Calculated properties

Ni(Me-amd)2 adsorbed on Ni/Si-terminated NiSi(111) precovered with 7.8 Ni per nm², 1.54 nm² cell, Me-amd: N,N'-dimethylacetamidinate by rev-vdW-DF2 (remark: the surface itself rearranges) -> minimum adsorbate–surface Ni–Si distance 2.26 Å, shortest Ni-Ni bond length at the adsorbate/surface interface 2.34 Å, minimum adsorbate–surface N–Ni distance 1.93 Å, minimum adsorbate–surface N–Si distance 1.83 Å, r$_{max}$(Ni–N), adsorbate-internal bonds 2.06 Å, r$_{max}$(C–N), adsorbate-internal bonds 1.48 Å